First-principles data

Compound & Space group & Case & Theory & Remark & Result \\
\hline
Mn2SiO4 & Fd-3m & double counting: following, kelvin: 600 & PBEsol+DMFT at 600 K, paramagnetic & - & DMFT band gap in the paramagnetic phase 4.5 eV; maximum persistent local magnetic moment along one axis in the paramagnetic state (DMFT) 4.8 μ_B; highest DMFT-calculated instantaneous local moment along the quantization axis 4.86 μ_B \\
Sc3CoC4H & Immm & - & DFT-r2SCAN & - & ρ 4.52 g/cm3; E$_{hull}$ (compound itself excluded from the hull) 4 meV atom⁻¹; E$_{coh}$ 6.03 eV/atom; N(E$_F$) 0.18 per eV per atom \\
MoRe3O8 & P1 & - & DFT-r2SCAN & the magnetic order is undecided & net magnetic moment μ 0.11 μ_B/atom \\
TcLi$_2$F$_6$ & P-31m & - & DFT-r2SCAN & - & ρ 4.00 g/cm3; E$_{hull}$ (compound itself excluded from the hull) -75 meV atom⁻¹; E$_{coh}$ 4.47 eV/atom \\